- single F atom inserted into amorphous Hf41Si11N48, in one cell, at the highest saddle of the easiest endless path, with nearby atoms Hf 2.12, Hf 2.12, Hf 2.20, N 2.40 Å away: r2SCAN (remark: a learned potential made the glass) Bader charge of F -0.80 e, rough partial volume of F 10.0 Å³, largest displacement of a host atom (one of N) 0.97 Å
- amine-functionalized monoclinic HfO2(001) bearing 3.8 bridging NH2 and 3.8 bridging OH groups per square nanometer, F atom (in F2N; bonded to N; F-N 1.44 Å) of reacted NF3 (split into F2N (on N) and F (on Hf)), coverage 0.95 per nm²: r2SCAN on r2SCAN+rVV10 geometries (remark: the surface is metastable, as it has a lower form; other products may be lower) Bader charge of F (ground state) -0.36 e
- fluorinated α-Al2O3(1-102) with 8.2 terminal and 8.2 bridging F per nm², surface F atom (bonded to Al, and to Hf of the adsorbate; 0.1 Å below the adsorbate-free surface's top heavy atom; F-Al 1.75 Å, F-adsorbate Hf 2.12 Å) beside reacted HfCl4 (split into Cl3Hf (on F) and Cl (on Al)), coverage 0.82 per nm²: r2SCAN on r2SCAN+rVV10 geometries (remark: the surface is metastable, as it has a lower form; other products may be lower) Bader charge of F (ground state) -0.81 e, Bader charge of F (with the core hole, counting its charge) -0.02 e
- TiC [Fm-3m], F trapped at a vacancy of Ti, F next to 5 Ti and 2 C, host C displaced off the lattice sites: r2SCAN Bader charge of F -0.84 e, Bader volume of F 9.8 Å³
- zirconium disilicide [Cmcm, orthorhombic], fluorine interstitial migration, at the highest saddle for diffusion within the (010) plane, F next to 2 Si and 1 Zr: r2SCAN Bader charge of F -1.02 e, Bader volume of F 9.6 Å³
- cobalt metal [P63/mmc, hexagonal], F_i defect, ferromagnetic, most stable site, F next to 6 Co: RPBE Bader charge of F -0.78 e, Bader volume of F 7.6 Å³, magnetic moment of F 0.10 μB, change in total magnetic moment from the perfect crystal 0.5 μB
- bare β-Ga2O3(010), F atom (bonded to 2 Ga of the surface) of reacted MoF6 (split into F4Mo (on Ga and O) and 2 × F (on Ga)), coverage 0.73 per nm²: r2SCAN on r2SCAN+rVV10 geometries (remark: the surface is metastable, as it has a lower form; other products may be lower) Bader charge of F (ground state) -0.73 e, Bader charge of F (with the core hole, counting its charge) 0.00 e, adsorbate's gain of Bader electrons with the core hole (which overstates the charge transfer) 0.21
- a-InGaZnO4 (6.9 OH/nm²), F atom (in F4W; bonded to W) of the adsorbed product of the step O-H* + O-WF5* → (O)2WF4* + HF (earlier: WF6 binds at O-H and loses F as HF), coverage 0.86 per nm²: r2SCAN on r2SCAN+rVV10 geometries (remark: one small patch, and a learned potential made the glass; the surface is metastable, as it has a lower form; the product may have lower forms; less sure, as electrons probably drifted into a level that the hole pulls down) Bader charge of F (with the core hole, counting its charge) 0.06 e, adsorbate's gain of Bader electrons with the core hole (which overstates the charge transfer) 0.33
- bare AlN(10-10), F atom (bonded to C, and to Al of the surface; F-C 1.50 Å, F-surface Al 1.95 Å) of intact adsorbed hexafluoroacetylacetone (enol), coverage 1.08 per nm²: r2SCAN on r2SCAN+rVV10 geometries (remark: at best metastable, as a reacted form is lower) Bader charge of F (ground state) -0.69 e, Bader charge of F (with the core hole, counting its charge) -0.01 e, adsorbate's gain of Bader electrons with the core hole (which overstates the charge transfer) 0.15
- pristine GaAs(110), F atom (bonded to Ga of the surface) of the adsorbed product of the step WF6 → WF5* + F*, coverage 0.74 per nm²: r2SCAN on r2SCAN+rVV10 geometries (remark: the product may have lower forms; less sure, as electrons probably drifted into a level that the hole pulls down) Bader charge of F (with the core hole, counting its charge) 0.00 e, adsorbate's gain of Bader electrons with the core hole (which overstates the charge transfer) 0.16
- bare NiSi(010), in the setting Pnma, whose b is the shortest axis, F atom (bonded to S; one of 3 alike) of intact adsorbed SF4, coverage 0.89 per nm²: r2SCAN on r2SCAN+rVV10 geometries (remark: the thin slab distorts; the surface is metastable, as it has a lower form; at best metastable, as a reacted form is lower) Bader charge of F (ground state) -0.65 e, Bader charge of F (with the core hole, counting its charge) 0.02 e, adsorbate's gain of Bader electrons with the core hole (which overstates the charge transfer) 0.66, range of the initial-state F 1s shifts over the like atoms (highest less lowest) 0.42 eV
- dimerized Si(100) (2×1) with a monolayer of Cl, one on each dimer atom, F atom (in F2S, which has no bond to the surface; bonded to S; one of 2 alike) of reacted SF4 (split into F2S (with no bond to the surface) and 2 × F (on Si)), coverage 0.85 per nm²: r2SCAN on r2SCAN+rVV10 geometries (remark: other products may be lower) Bader charge of F (ground state) -0.66 e
- fluorinated hexagonal (wurtzite) ZnO(10-10) with a surface F density of 11.9 nm⁻², F atom (bonded to 2 Zn of the surface) of reacted F2 (split into 2 × F (on Zn)), coverage 0.75 per nm²: r2SCAN on r2SCAN+rVV10 geometries (remark: the surface is metastable, as it has a lower form; other products may be lower) Bader charge of F (ground state) -0.79 e, Bader charge of F (with the core hole, counting its charge) -0.07 e, adsorbate's gain of Bader electrons with the core hole (which overstates the charge transfer) 0.27
- Ta2AlC [P63/mmc, hexagonal], V_C–F complex, F next to 3 Ta and 3 Al: r2SCAN Bader charge of F -0.92 e, Bader volume of F 8.8 Å³
- bare In0.5Ga0.5As(110), F atom (in F3S, which has no bond to the surface; bonded to S; F-S 1.58 Å) of reacted SF6 (split into F3S (with no bond to the surface), F (on In), F (on As) and F (on Ga)), coverage 0.69 per nm²: r2SCAN on r2SCAN+rVV10 geometries (remark: the alloy is an ordered stand-in; other products may be lower) Bader charge of F (ground state) -0.66 e
- single F atom inserted into amorphous Ru70Ta30, in one cell, at the highest saddle of the easiest endless path, with nearby atoms Ru 2.06, Ta 2.07, Ru 2.17, Ta 2.61 Å away: r2SCAN (remark: a learned potential made the glass) Bader charge of F -0.78 e, rough partial volume of F 9.8 Å³, largest displacement of a host atom (one of Ta) 0.49 Å
- TiN(111), with a full layer of NH in the places of the next N, F atom (bonded to Ti of the surface) of adsorbed atomic F, coverage 1.08 per nm²: r2SCAN on r2SCAN+rVV10 geometries (remark: an idealized termination; a bond of the surface opens) Bader charge of F (ground state) -0.68 e
- 0.25 ML O(fcc)/Ir(111)-(2×2), F atom (bonded to Ta; F-Ta 1.85 Å; one of 2 alike) of intact adsorbed TaF5, coverage 0.98 per nm²: r2SCAN on r2SCAN+rVV10 geometries (remark: a bond of the surface opens) Bader charge of F (ground state) -0.62 e, Bader charge of F (with the core hole, counting its charge) 0.05 e, adsorbate's gain of Bader electrons with the core hole (which overstates the charge transfer) 0.49
- gold [Fm-3m, cubic], one fluorine atom captured by a single vacancy, F next to 12 Au: r2SCAN Bader charge of F -0.68 e, Bader volume of F 11.2 Å³
- Ru(0001)-p(2×2)-O (θ = 1/4, hcp sites), F atom (bonded to Ti, and to Ru of the surface; one of 2 alike) of intact adsorbed TiF4, coverage 0.99 per nm²: r2SCAN on r2SCAN+rVV10 geometries (remark: a bond of the surface opens) Bader charge of F (ground state) -0.69 e, Bader charge of F (with the core hole, counting its charge) -0.03 e, adsorbate's gain of Bader electrons with the core hole (which overstates the charge transfer) 0.43, range of the initial-state F 1s shifts over the like atoms (highest less lowest) 0.23 eV
- bare monoclinic-phase ZrO2 (-111) substrate, F atom (bonded to B, and to Zr of the surface; one of 2 alike) of intact adsorbed BF3, coverage 0.75 per nm²: r2SCAN on r2SCAN+rVV10 geometries Bader charge of F (ground state) -0.83 e, Bader charge of F (with the core hole, counting its charge) -0.03 e, adsorbate's gain of Bader electrons with the core hole (which overstates the charge transfer) 0.17, range of the initial-state F 1s shifts over the like atoms (highest less lowest) 0.14 eV